DFT results

K2NiF4-type Ba2ZrO4 by r2SCAN meta-GGA -> energy of formation -3.38 eV/atom
tetragonal spinel MgMn2O4 by r2SCAN meta-GGA -> energy of formation -2.36 eV/atom
clinopyroxene CaMnSi2O6 by HSE06 hybrid DFT -> energy of formation -2.84 eV/atom; vs measured: formation enthalpy = -2947.2 kJ/mol, or -3.0546 eV/atom (clinopyroxene, 298 K)
Na4AgCl5 (space group Immm, No. 71) by r²SCAN+rVV10 -> energy of formation -1.85 eV/atom
LiAlSeS (space group Pmm2) by r²SCAN+rVV10 -> energy of formation -1.33 eV/atom
MnOs (space group Pmma, No. 51) by r2SCAN meta-GGA -> energy of formation -0.06 eV/atom
BaRuB (space group P4/nmm, No. 129) by vdW-DF3-opt2 -> energy of formation -0.21 eV/atom
Na3Mg2SbS6 (space group C2/m) by r²SCAN+rVV10 -> energy of formation -1.21 eV/atom